{"compound": "the gas-phase dissociation SiCl2(thf) → SiCl2 + THF", "system": "thf: tetrahydrofuran", "method": "PBE0-D3(BJ)//ωB97X-D3(BJ)", "remark": "not checked against measurements", "bond dissociation energy at 0 K [eV]": 0.81}
{"compound": "Si2Cl6 on the 0.25 ML fcc-O (2×2) precovered Ir(111) surface", "system": "coverage 0.98 per nm², reacted: split into SiCl2 (on Ir and O), SiOCl3 (with O from the surface, on Ir) and Cl (on Ir), 1 Si-Si and 1 Si-Cl bonds opened", "method": "rev-vdW-DF2", "remark": "not checked against measurements; other products may be lower", "reactive adsorption energy from the gas (negative if exothermic) [eV]": -4.34}
{"compound": "gaseous TaClBr", "system": "name: bromochlorotantalum", "method": "ωB97X-D3(BJ)", "remark": "a ground state's spin is unsure", "Ta-Cl distance [Å]": 2.293, "Ta-Br distance [Å]": 2.438, "Br-Ta-Cl angle [degrees]": 179}
{"compound": "(010) facet of YF3", "system": "reaction Y* + F* + SiCl4(g) → YCl* + SiFCl3(g) at a top Y atom (originally bonded to 8 F), lateral cell area of 1.66 nm²", "method": "ωB97M-V//r2SCAN+rVV10", "remark": "not checked against measurements", "reaction energy of the ligand's uptake [eV]": -0.44}
{"compound": "antipolar orthorhombic (Pbca) ZrO2 with Te on 3.12% of the cation sites", "system": "stress-free, one quasi-random Zr31TeO64 cell", "method": "r2SCAN+rVV10", "remark": "not checked against measurements", "shortest edge of the pseudocubic cell [Å]": 5.042, "middle edge of the pseudocubic cell [Å]": 5.093, "longest edge of the pseudocubic cell [Å]": 5.269}
{"compound": "La/Al co-doped CaTiO3 perovskite (6 La replacing Ca and 6 Al replacing Ti per 8 f.u.)", "system": "single quasirandom atomic arrangement, relaxed to σij = 0", "method": "r2SCAN+rVV10", "remark": "not checked against measurements", "energy relative to 0.25 perovskite CaTiO3 + 0.75 perovskite LaAlO3 [meV per formula unit]": 66.1}
{"compound": "gaseous WI3", "system": "name: tungsten triiodide", "method": "CCSD(T)//ωB97X-D3(BJ)", "remark": "not checked against measurements; a ground state's spin is unsure", "adiabatic ionization energy [eV]": 7.58}
{"compound": "transition state in the aqueous cleavage of the B-O bond of [BF3-OH]⁻ by HF", "system": "3 further explicit waters, etchant at 1 mol/L, direct path with no adduct; at this point: B-F forms and B-O breaks", "method": "B3LYP-D4/C-PCM", "B-O distance (bond to the leaving group) [Å]": 2.259, "magnitude of the imaginary frequency [cm-1]": 236, "B-F distance (forming bond) [Å]": 2.431, "angle between the forming bond and the bond to the leaving group [degrees]": 179}
{"compound": "wurtzite GaN with Zn on 16.7% of the cation sites and Si on 16.7% of the cation sites", "system": "(0001) film at +2% biaxial strain, one quasi-random Ga32Zn8Si8N48 cell", "method": "DFT-PBEsol", "remark": "not checked against measurements", "longitudinal sound speed along c at open circuit [km/s]": 7.89}
{"compound": "H3PO4-facilitated water attack on cluster-modeled SiCN (Si(NH2)3-N(CH3)SiH3) with Si-N bond rupture in an aqueous medium", "system": "with 3 extra explicit water molecules and 1 M etchant, via an associative route", "method": "r2SCAN-D4/SMD//B3LYP-D4", "remark": "this method missed its lab check", "Gibbs energy of the fourth transition state relative to the separated reactants (Si-O forms, 25 °C) [kJ/mol]": -22.5, "Gibbs energy of the fourth intermediate relative to the separated reactants (adduct, 25 °C) [kJ/mol]": -56.0, "Gibbs energy of the fifth intermediate relative to the separated reactants (adduct, 25 °C) [kJ/mol]": -102.0, "Gibbs energy of the sixth transition state relative to the separated reactants (Si-O breaks, 25 °C) [kJ/mol]": -31.6, "Gibbs energy of the sixth intermediate relative to the separated reactants (adduct, 25 °C) [kJ/mol]": -55.1, "Gibbs energy of the seventh intermediate relative to the separated reactants (adduct, 25 °C) [kJ/mol]": -68.2}
{"compound": "AlHCl2(ads) → AlCl2(ads) + H(ads) on Al-terminated γ-TiAl(110)", "method": "harmonic transition-state theory on r2SCAN+rVV10//rev-vdW-DF2", "remark": "the same calculation in rev-vdW-DF2 missed its lab check on barriers; the slab's lower magnetic state isn't used", "log10 of the forward rate constant in s⁻¹ (200 °C)": 12.0, "log10 of the forward rate constant in s⁻¹ (300 °C)": 12.3, "log10 of the forward rate constant in s⁻¹ (400 °C)": 12.4, "log10 of the backward rate constant in s⁻¹ (300 °C, per site at unit coverages)": 7.7, "log10 of the reaction probability per collision from the gas (300 °C)": 0.0}
{"compound": "SiO2(101) (α-cristobalite) with 4.9 F nm⁻²", "system": "ligand transfer F* + Hacac → acac* + HF, which hands acac to a top Si atom (originally bonded to 3 O and 1 F), lateral cell area of 1.63 nm²", "method": "transition-state theory on ωB97M-V//r2SCAN+rVV10 with a CCSD(T) cluster correction", "remark": "r2SCAN+rVV10 missed its lab check on barriers; the products lie above the transition state", "log10 of the rate of crossing the barrier in s⁻¹ (from the gas at 1 Torr, per free site, 150 °C)": -10.1, "log10 of the rate of crossing the barrier in s⁻¹ (from the gas at 1 Torr, per free site, 250 °C)": -8.3, "log10 of the rate of crossing the barrier in s⁻¹ (from the gas at 1 Torr, per free site, 350 °C)": -7.0, "log10 of the rate constant of crossing the barrier in s⁻¹ (from the adsorbed state, 150 °C)": -3.8, "log10 of the rate constant of crossing the barrier in s⁻¹ (from the adsorbed state, 250 °C)": -0.8, "log10 of the rate constant of crossing the barrier in s⁻¹ (from the adsorbed state, 350 °C)": 1.2}